At the r²SCAN+rVV10 level, orthorhombic In1 K2 Te2 [No. 36] shows an atomic volume of 37.1 A^3/atom. According to DFT-r2SCAN, Ni2S3 [R-3] has an average Bader volume of Ni of 9.5 Å3 and an average Bader volume of S of 19.8 Å3. According to GW (G0W0 from r²SCAN), cubic tungstic oxide has a calculated Eg of 1.52 eV. Experimentally, WO3 (P21/c) has a band gap of 2.7 eV (n-type). According to DFT-r2SCAN, orthorhombic Fe1 La2 Sn4 [No. 38] has a bulk modulus K of 59 GPa. At the DFT-r2SCAN level, tetragonal Al1 Ge2 La1 Pt1 [No. 107] shows a reflectance (λ = 450 nm) of 50 %, a reflectance (λ = 550 nm) of 56 %, a reflectance (λ = 633 nm) of 59 % and a reflectance (λ = 650 nm) of 60 %. At the DFT-r2SCAN level, cubic Ag6 Al1 Ca12 [No. 204] shows an EFG tensor eigenvalue Vzz for Ca of 1.26 ×10²¹ V/m², an EFG asymmetry parameter η at the Ca site of 0.65, a size of the Ca NMR quadrupolar coupling CQ of 1.24 MHz, a highest nuclear quadrupole resonance frequency of calcium of 0.255 MHz, an EFG tensor eigenvalue Vzz for Ag of 7.36 ×10²¹ V/m² and an EFG asymmetry parameter η at the Ag site of 0.36. At the DFT-r2SCAN level, GaSn5 [Cmmm] shows an interband contribution to ε2 at 3 eV of 7.8 and an interband contribution to ε2 at 5 eV of 1.3. According to r²SCAN+rVV10, orthorhombic Fr2 P2 Si1 [No. 72] has an EFG tensor eigenvalue Vzz for Fr of -15.0 ×10²¹ V/m², an EFG asymmetry parameter η at the Fr site of 0.39, an EFG tensor eigenvalue Vzz for Si of -0.65 ×10²¹ V/m², an EFG asymmetry parameter η at the Si site of 0.41, an EFG tensor eigenvalue Vzz for P of 6.42 ×10²¹ V/m² and an EFG asymmetry parameter η at the P site of 0.81. According to r²SCAN+rVV10, trigonal Hg1 I6 Pa1 Sn1 [No. 163] has an atomic volume of 46.5 A^3/atom. At the DFT-r2SCAN level, Mg6RhGa12 [R-3] shows a real part of the dielectric function at 633 nm of -24 and an imaginary part of the dielectric function at 633 nm of 30. According to r²SCAN+rVV10, La5PTe5 [C2/m] has a ΔEf of -1.84 eV per atom. According to DFT-r2SCAN, BaPtSi2 [R-3m] has a mean Bader effective charge QB of Ba of 1.21 e, a mean Bader effective charge QB of Pt of -1.74 e and a mean Bader effective charge QB of Si of 0.26 e.